compound  symmetry  system  method  result  experiment
Ta  Im-3m  uniaxial strain ∥ [111]: +1.2%  r2SCAN meta-GGA  a-axis length 3.312 angstrom; crystallographic density D_x 16.55 g/cm^3; average nearest-neighbor distance 2.858 angstrom; shortest Ta–neighbor distance in the first coordination shell 2.858 angstrom; distance from tantalum to the furthest atom in its first coordination sphere 2.898 angstrom; mean lateral strain ε_lat -0.407 %  unstrained Ta (Im-3m): density 16.67 g/cm³ (polycrystal, machined from rod); unstrained Ta (bcc, Im-3m): a = 3.3 Å (bulk)
KHF2  R-3m  -  r2SCAN meta-GGA  a-axis length 4.056 angstrom; lattice constant c 14.33 angstrom; crystallographic density D_x 1.906 g/cm^3; average nearest-neighbor distance 1.516 angstrom; average distance from K to its 6 nearest neighbors 2.656 angstrom  KHF2 (tetragonal, I4/mcm): density 2.37 g/cm³ (298 K)
Ca6SiGeO2  Imm2  external pressure of 2 GPa  HSE06 hybrid DFT  a-axis length 6.590 angstrom; b lattice parameter 9.321 angstrom; lattice constant c 6.610 angstrom; crystallographic density D_x 3.052 g/cm^3; average nearest-neighbor distance 2.489 angstrom; mean distance between the calcium site and the 2 closest atoms 2.339 angstrom  -
Ba2NF  R-3m  external pressure of 8 GPa  r2SCAN meta-GGA  a-axis length 3.870 angstrom; lattice constant c 18.89 angstrom; crystallographic density D_x 6.255 g/cm^3; average nearest-neighbor distance 2.707 angstrom; shortest F–neighbor distance in the first coordination shell 2.790 angstrom; distance from fluorine to the furthest atom in its first coordination sphere 2.790 angstrom  -
Rb3HCl2  P-3m1  -  r2SCAN meta-GGA  a-axis length 4.547 angstrom; lattice constant c 11.19 angstrom; crystallographic density D_x 2.721 g/cm^3; average nearest-neighbor distance 3.193 angstrom  -
1T-HfS2  P-3m1  +0.5% (0001) biaxial strain  r2SCAN+D3(BJ)  a-axis length 3.638 angstrom; lattice constant c 5.851 angstrom; crystallographic density D_x 6.007 g/cm^3; average nearest-neighbor distance 2.538 angstrom; shortest S–neighbor distance in the first coordination shell 2.538 angstrom; distance from sulfur to the furthest atom in its first coordination sphere 2.538 angstrom  unstrained HfS2 (P-3m1): density 6.03 g/cm³; unstrained HfS2 (hexagonal, P-3m1): a = 3.64 Å
Hf2Pt3  I4/mmm  -  DFT (PBEsol)  a-axis length 3.446 angstrom; lattice constant c 14.56 angstrom; crystallographic density D_x 18.10 g/cm^3; average nearest-neighbor distance 2.755 angstrom  -
LaSc5Al4  P4/mmm  -  DFT (PBEsol)  a-axis length 3.338 angstrom; lattice constant c 18.58 angstrom; crystallographic density D_x 3.782 g/cm^3; average nearest-neighbor distance 2.943 angstrom  -
TiWCu  P4/nmm  +3.6% (110) biaxial strain  r2SCAN meta-GGA  a-axis length 3.162 angstrom; lattice constant c 9.150 angstrom; crystallographic density D_x 10.74 g/cm^3; average nearest-neighbor distance 2.606 angstrom; shortest Ti–neighbor distance in the first coordination shell 2.622 angstrom; distance from titanium to the furthest atom in its first coordination sphere 2.841 angstrom  -
AcGaF6  R-3m  external pressure of 4 GPa  HSE06 hybrid DFT  a-axis length 7.071 angstrom; lattice constant c 6.892 angstrom; crystallographic density D_x 6.857 g/cm^3; average nearest-neighbor distance 1.967 angstrom; shortest Ga–neighbor distance in the first coordination shell 1.874 angstrom; distance from gallium to the furthest atom in its first coordination sphere 1.874 angstrom  -
ω-Zr  P6/mmm  -  r2SCAN meta-GGA  a-axis length 5.038 angstrom; lattice constant c 3.159 angstrom; crystallographic density D_x 6.547 g/cm^3; average nearest-neighbor distance 2.992 angstrom  a = 5.036, c = 3.109 Å (ω, 298 K, metastable, recovered from high pressure), density 6.59 g/cm³ (ω)
YCo2P2  I4/mmm  -  r2SCAN meta-GGA  a-axis length 3.836 angstrom; lattice constant c 9.348 angstrom; crystallographic density D_x 6.489 g/cm^3; average nearest-neighbor distance 2.373 angstrom; shortest Co–neighbor distance in the first coordination shell 2.224 angstrom; distance from cobalt to the furthest atom in its first coordination sphere 2.224 angstrom  -
Sn3Ge7  R3m  -  r2SCAN meta-GGA  a-axis length 4.201 angstrom; lattice constant c 52.04 angstrom; crystallographic density D_x 5.415 g/cm^3; average nearest-neighbor distance 2.546 angstrom  -
ordered Ta0.75Nb0.25Se2  R-3m  -  r2SCAN+D3(BJ)  a-axis length 6.966 angstrom; lattice constant c 19.24 angstrom; crystallographic density D_x 7.810 g/cm^3; average nearest-neighbor distance 2.590 angstrom  -
Ga5PAs2Sb2  R3m  -  r2SCAN meta-GGA  a-axis length 4.112 angstrom; lattice constant c 50.44 angstrom; crystallographic density D_x 5.212 g/cm^3; average nearest-neighbor distance 2.465 angstrom  -
LaAuZn2Ge  Imm2  -  r2SCAN meta-GGA  a-axis length 4.286 angstrom; b lattice parameter 4.344 angstrom; lattice constant c 10.70 angstrom; crystallographic density D_x 8.988 g/cm^3; average nearest-neighbor distance 2.667 angstrom  -